Computed values

acid-mediated (H3O⁺) hydrolytic rupture of the Ge–O bond in the oxidized-SiGe model compound Ge(OH)3-OSiH3 in water (1 M etchant, 3 more waters treated explicitly, associative channel) was studied in ωB97M-V/C-PCM//B3LYP-D4 (remark: this method missed its lab check; probably too high, as the hydronium must stay beside the bond), where its Gibbs energy of activation at 25 °C taken as the largest increase from the reactants or any preceding minimum equals 60.5 kJ mol⁻¹ and its log10 k (Eyring, per bond, k in s⁻¹, 25 °C, 1 M etchant) equals 2.2.
the gas-phase reaction [GaCl2(NH2)]2 → 2 GaCl2(NH2) was studied in PBE0-D3(BJ) (remark: not checked against measurements), where its enthalpy of dissociation at 298 K equals 229.5 kJ mol⁻¹ and its ΔS of reaction at T = 298 K and p = 1 bar equals 218 J/(mol K).
Within transition-state theory on r²SCAN-D4//PBE0-D3(BJ), the gas-phase reaction Lu(OMe)3 → LuH(OMe)2 + HCHO (remark: not checked against measurements; the saddle lies below the separated products) is found to have a log10(k∞/s⁻¹) at 200 °C of -11.2, a log10(k∞/s⁻¹) at 300 °C of -6.1 and a log10(k∞/s⁻¹) at 400 °C of -2.5.
Within r²SCAN+rVV10, the 6-cation-layer free-standing (100) slab of C2/m θ-Al2O3 (indexed on a 11.8 × 2.9 × 5.6 Å cell, 2×1 cell, with 1 × (O added as a peroxide) on each face per 33 Å² cell) (remark: not checked against measurements) is found to have a mean nearest-neighbor cation–anion distance in cation layer 1 from the surface (two-face average) of 1.829 Å, a mean nearest-neighbor cation–anion distance in cation layer 2 from the surface (two-face average) of 1.848 Å and a mean nearest-neighbor cation–anion distance in cation layer 3 from the surface (two-face average) of 1.851 Å.
An O atom (bonded to 2 Ga and 1 Zn at 1.80 to 1.99 Å) in InGaZnO4 (amorphous, low density, 4.75 g/cm³) (defect-free, melt-quenched sample 4) was studied in HSE06 on r²SCAN geometries (remark: such values missed their lab check; a learned potential made the glass), where its C_Q (e²qQ/h) of ¹⁷O equals 5.99 MHz.
ZnO in the flat-layer P6_3/mmc-type hexagonal structure (planarity imposed), 4.17% of cation sites occupied by Cd (relaxed lattice parameters and positions (zero stress), one Zn46Cd2O48 SQS, no configurational averaging) was studied in HSE06 on r²SCAN+rVV10 geometries (remark: not checked against measurements), where its energy relative to the wurtzite phase equals 131.0 meV per formula unit.
outward diffusion of H at the Si-terminated NiSi2(111) surface (2.0 H atoms/nm², from its most stable site up to 2.58 Å deep to that on the surface) was studied in BEEF-vdW on rescaled rev-vdW-DF2 geometries (remark: not checked against measurements), where its Ea (overall, without ZPE) equals 0.32 eV.
the gas-phase dissociation WSF3⁻ → WF3⁻ + S was studied in ωB97M-V//ωB97X-D3(BJ) (remark: not checked against measurements), where its D(0 K) equals 5.95 eV.
Within optB88-vdW//PBE0-D3(BJ), the gas-phase reaction SiI3OCH3 → SiIOCH3 + I2 (remark: the same calculation in ωB97M-V missed its lab check on main-group barriers; the saddle lies below the separated products) is found to have an Eyring activation enthalpy at 298 K (single step) of 241.2 kJ mol⁻¹.
A Na substitutional on Al in GaAl7N8 (gallium aluminum nitride) [Cm, no. 8] (ordered-alloy cell, site 2a, N coordination number 4, mean interatomic distance to these N atoms 1.90 Å) was studied in DD-RSH-CAM (remark: a lower state may be missing), where its PL FWHM (300 K, electron capture, initial charge -1) equals 0.58 eV.
PdO2 [P42/mnm] was studied in rev-vdW-DF2 (remark: has imaginary modes; open d shells are described poorly without a U), where its cell volume per atom equals 11 Å³/atom.
Within r²SCAN+rVV10//rev-vdW-DF2, the reaction Al(CH3)2Cl* → Al(CH3)Cl* + CH3* on Al-terminated θ-CuAl2(001) precovered with 15.7 Al per nm² (lateral cell area: 1.46 nm²) (remark: the same calculation in rev-vdW-DF2 missed its lab check on clean surfaces' barriers) is found to have an activation energy (Ea) relative to the adsorbed reactant state of 0.14 eV, a transition-state energy referenced to the vapor-phase reactant of -1.20 eV and a change in apparent activation energy relative to the clean surface, both measured from the gas phase of -0.06 eV.
Within ωB97M-V//ωB97X-D3(BJ), the gas-phase dissociative ionization e⁻ + WO2(OEt)2 → WO(OEt)2⁺ + O + 2 e⁻ (remark: not checked against measurements) is found to have a 0 K thermochemical limit for the reaction of 13.93 eV.
the loss of one H atom from adsorbed CH3CH2CH2CH3 to the Co/Si-terminated CoSi(100) surface, leaving CH3CH2CH2CH2* and H* was studied in optB88-vdW//rev-vdW-DF2 (remark: the same calculation in rev-vdW-DF2 missed its lab check; the barrier may be too low, as DFT didn't follow the whole path), where its activation energy (Ea) relative to the adsorbed reactant state equals 0.85 eV and its transition-state energy referenced to the vapor-phase reactant equals 0.21 eV.
Within r²SCAN-D4//ωB97X-D3(BJ), gaseous GeMe3(SiMe3) (name: trimethyl(trimethylsilyl)germane) (remark: not checked against measurements) is found to have an IP_vert of 8.28 eV and a first adiabatic ionization energy of 7.50 eV.
Within DD-RSH-CAM, a C substitutional on Zr in hafnium zirconate [Cmmm, no. 65] is found to have a minimum C–O interatomic distance in charge state +4 of 1.28 Å, a C dopant offset from the lattice site at q = +4 of 1.24 Å, a minimum C–O interatomic distance in charge state +1 of 1.28 Å, a C dopant offset from the lattice site at q = +1 of 1.25 Å, a minimum C–O interatomic distance in charge state 0 of 1.28 Å and a C dopant offset from the lattice site at q = 0 of 1.25 Å.